## the reaction chd* → cyclo[CH2CHCHCHCHCH]* + H* on Mo(110) precovered with 3.6 PF3 per nm², 1.12 nm² cell, chd: 1,3-cyclohexadiene
harmonic transition-state theory on r2SCAN+rVV10//rev-vdW-DF2 results
remark: the same calculation in rev-vdW-DF2 missed its lab check on clean surfaces' barriers; any barrier to entering the layer is left out; may be too fast, as any rise to the separated fragments isn't counted
log10 of the reaction probability per collision from the gas (300 °C, if the layer doesn't block it): 0.0

## the reaction Ir(MeCp)(cod)* → Ir(cod)* + (MeCp)* on Ir(111) precovered with 5.0 O per nm², 1.61 nm² cell, cod: 1,5-cyclooctadiene
harmonic transition-state theory on r2SCAN+rVV10//rev-vdW-DF2 results
remark: the same calculation in rev-vdW-DF2 missed its lab check on clean surfaces' barriers; the barrier may be too high, as the path starts above the reactants' lowest state; any barrier to entering the layer is left out; the saddle is mainly another motion than the bond's breaking; may be too fast, as any rise to the separated fragments isn't counted
log10 of the reaction probability per collision from the gas (300 °C, if the layer doesn't block it): 0.0

## reaction Ru(CH2CHCHCH2)(PhEt)* → Ru(cyclo[C(CH2CH2)CHCHCHCHCH])(CH2CHCHCH2)* + H* on Ru(10-15) precovered with 5.9 CO per nm², 1.69 nm² cell, PhEt: ethylbenzene
harmonic transition-state theory on optB88-vdW//rev-vdW-DF2 results
remark: the same calculation in rev-vdW-DF2 missed its lab check on clean surfaces' barriers; any barrier to entering the layer is left out; may be too fast, as any rise to the separated fragments isn't counted
log10 of the reaction probability per collision from the gas (300 °C, if the layer doesn't block it): 0.0

## reaction Rh(EtCp)(cod)* → Rh(cod)* + (EtCp)* on Rh(111) precovered with 7.6 O per nm², 1.57 nm² cell, cod: 1,5-cyclooctadiene
harmonic transition-state theory on rev-vdW-DF2 results
remark: this method missed its lab check on clean surfaces' barriers; the layer has a lower arrangement that the search missed; the layer rearranges into a higher form than its reference, and a lower one may exist; the search may have missed a lower arrangement of the layer; any barrier to entering the layer is left out; the saddle is mainly another motion than the bond's breaking; may be too fast, as any rise to the separated fragments isn't counted
log10 of the reaction probability per collision from the gas (300 °C, if the layer doesn't block it): -4.9